Task: estimate the DFT-PBE result for the (010) surface plane of orthorhombic magnesium silicon nitride (13.0 Å film).
Answer: ionization potential 5.5 eV

When SiO2 (amorphous) is measured, the ionisation energy is 9.4 eV.
Q: What does HSE06@PBE give for the (110) surface of orthorhombic tridymite (SiO2) [C2221] (4.4 Å film)?
A: The ionization potential is 9.7 eV.

When PbTe (Fm-3m) is measured, the ionisation energy is 5 eV (photoemission threshold).
Q: What does DFT-PBEsol give for the (001) surface plane of rock-salt lead(II) telluride (9.7 Å film)?
A: The ionization potential is 4.6 eV.

Task: estimate the DFT-r2SCAN result for the (11-20) surface plane of trigonal MgCdAsCl [P3m1] (8.8 Å film) (remark: doubtful: the cells may differ in a second way, such as a distortion that only some of them made, so their differences needn't come from the stated change).
Answer: ionization potential 5.6 eV

Task: estimate the DFT-PBEsol result for the (100) surface of Si3CGe2 [I-4m2] (3.6 Å film).
Answer: ionization potential 4.3 eV

Task: estimate the DFT (LDA) result for the (100) surface plane of orthorhombic PbSiO4 [Pmn21] (6.0 Å film).
Answer: ionization potential 7.8 eV

Task: estimate the DFT-PBEsol result for the (100) surface plane of monoclinic YSc4N5 [C2/m] (13.9 Å film).
Answer: ionization potential 3.9 eV

Measurements on SnO (P4/nmm) find an ionisation energy of 4.65 eV (film, p-type, measured in air, photoelectron spectroscopy in air).
Q: What does DFT (LDA) give for a sheet of alpha-SnO [P4/nmm] (2 layers)?
A: The ionization potential is 4.8 eV.

Q: What does DFT-PBE give for the (11-20) surface plane of rhombohedral Sr2NF (strontium nitride fluoride) [R-3m] (7.6 Å film)?
A: The ionization potential is 2.4 eV.

Task: estimate the DFT (LDA) result for an atomically thin sheet of BN (boron nitride) (under +1.6% of biaxial strain in its plane).
Answer: ionization potential 6.2 eV

Task: estimate the DFT-PBE result for the (100) surface plane of tetragonal In3GaTe4 [I-42m] (12.3 Å film).
Answer: ionization potential 4.4 eV

Task: estimate the DFT (LDA) result for an atomically thin sheet of trigonal MoSSe [P-3m1] (2 layers).
Answer: ionization potential 4.8 eV

Task: estimate the DFT-HSE06 result for an atomically thin sheet of Hf2ZrS2Se4.
Answer: ionization potential 6.3 eV

Task: estimate the DFT-PBEsol result for the (100) surface plane of orthorhombic HfPtGe2 [Pmn21] (3.8 Å film).
Answer: ionization potential 4.2 eV

Task: estimate the DFT-PBE result for the (010) surface plane of monoclinic Sc2InAlN4 [C2/m] (4.8 Å film).
Answer: ionization potential 3.8 eV

In experiments on ZnS (phase not stated), the ionisation energy is 7.6 eV.
Q: What does PBE+D3 give for the (11-20) surface plane of wurtzite zinc sulphide (7.7 Å film)?
A: The ionization potential is 6.3 eV.

Q: What does rev-vdW-DF2 give for an atomically thin sheet of trigonal TiAsI [P3m1] (1 layer) (remark: doubtful)?
A: The ionization potential is 5.7 eV.

Q: What does DFT-PBE give for the (100) surface plane of tetragonal SnSi5 [I-4m2] (7.9 Å film, hydrogen-capped)?
A: The ionization potential is 4.5 eV.

Task: estimate the DFT-PBE result for the (10-10) surface plane of trigonal In5GaP6 [P31m] (18.7 Å film).
Answer: ionization potential 5.1 eV

Q: What does HSE06@PBE give for the (100) surface plane of tetragonal La2GaAlO6 [I4/m] (10.8 Å film)?
A: The ionization potential is 7.3 eV.

Task: estimate the rev-vdW-DF2 result for an atomically thin sheet of monoclinic ZrSn3S8 [C2/m] (1 layer).
Answer: ionization potential 6.8 eV

Task: estimate the PBE0@PBE result for the (100) surface plane of tetragonal B2AlN3 [I-4m2] (8.2 Å film).
Answer: ionization potential 6.9 eV

Q: What does WC give for the (11-20) surface of MgHgSe2 [P3m1] (8.5 Å film)?
A: The ionization potential is 6.0 eV.

Q: What does DFT-HSE06 give for the (001) surface plane of anatase hafnia (13.2 Å film)?
A: The ionization potential is 6.9 eV.

Task: estimate the PBE0@PBE result for a sheet of Sb2Te3 [Pnma] (1 layer).
Answer: ionization potential 5.4 eV

Task: estimate the optB88-vdW result for the (11-20) surface plane of rhombohedral BaHfN2 [R3m] (7.3 Å film).
Answer: ionization potential 2.5 eV

Task: estimate the DFT-r2SCAN result for the (010) surface plane of monoclinic Al5InAs6 [Cm] (12.2 Å film).
Answer: ionization potential 5.6 eV

Q: What does DFT (LDA) give for the (11-20) surface plane of rhombohedral SnGeSTe [R3m] (6.2 Å film)?
A: The ionization potential is 4.7 eV.

Task: estimate the PBEsol+D3(BJ) result for the (0001) surface plane of rhombohedral InCu3O2 [R-3m] (13.0 Å film).
Answer: ionization potential 4.3 eV

When AlAs (F-43m) is measured, the ionisation energy is 6 eV.
Task: estimate the WC result for the (11-20) surface plane of WZ aluminum arsenide (8.0 Å film).
Answer: ionization potential 5.5 eV

Task: estimate the DFT-PBE result for the (110) surface plane of rock-salt lithium hydride (11.4 Å film).
Answer: ionization potential 4.4 eV

Q: What does DFT-PBE give for the (11-20) surface plane of trigonal Mg2CdZnS4 [P3m1] (10.1 Å film)?
A: The ionization potential is 6.2 eV.